Simulation summary

trigonal Co2AlSi2 (P-3m1, no. 164), copper incorporated on the aluminum sublattice (Cu_Al), on 1 of 6 sublattice sites by r²SCAN -> substitutional energy 1.4 eV
monoclinic Zr3Pd3Zn2Al (Cm, no. 8), copper incorporated on the zinc sublattice (Cu_Zn), on 1 of 12 sublattice sites by PET-OMat-S (machine-learned potential) -> substitutional energy 0.5 eV
Pd2Si (P31m), Au substituting for Pd (4-fold site), 1 in 18 by GGA-PBEsol -> substitutional energy 1.1 eV
tetragonal SrCu2O2 (I41/amd, no. 141), iron incorporated on the copper sublattice (Fe_Cu), on 1 of 12 sublattice sites by r²SCAN -> substitutional energy 0.3 eV
burnt lime, scandium incorporated on the calcium sublattice (Sc_Ca), on 1 of 16 sublattice sites by PET-OMat-S (machine-learned potential) -> substitutional energy -0.1 eV
MgNiSi (I4/mmm), Ge substituting for Si, 1 in 10 by GGA-PBEsol -> substitutional energy 0.2 eV
Pb2As3O6Br (P21/m), Sn substituting for As (site 1 of 3), 1 in 12 by PET-OMat-S (machine-learned potential) -> substitutional energy 0.5 eV
rhombohedral SrPdBi2O6 (R3, no. 146), antimony incorporated on the bismuth sublattice (Sb_Bi) (site 2 of 2), on 1 of 8 sublattice sites by SCAN+rVV10 (remark: doubtful: it includes the strain energy of another functional's geometry) -> substitutional energy -0.1 eV
trigonal Ta2TiSi3C6 (P3m1, no. 156), nitrogen incorporated on the carbon sublattice (N_C) (site 5 of 6), on 1 of 18 sublattice sites by GGA-PBEsol -> substitutional energy -1.9 eV
tetragonal Ba5Hf4S13 (I4/mmm, no. 139), lead incorporated on the barium sublattice (Pb_Ba) (site 2 of 3), on 1 of 10 sublattice sites by GGA-PBEsol -> substitutional energy 4.4 eV
cubic neptunium monoantimonide (Fm-3m, no. 225), bismuth incorporated on the antimony sublattice (Bi_Sb), on 1 of 16 sublattice sites by r²SCAN (remark: doubtful: it includes the strain energy of another functional's geometry) -> substitutional energy -2.6 eV
monoclinic Ga4N2PAs (Pm, no. 6), zinc incorporated on the gallium sublattice (Zn_Ga) (site 1 of 4), on 1 of 16 sublattice sites by LDA (remark: doubtful: it includes the strain energy of another functional's geometry) -> substitutional energy 0.2 eV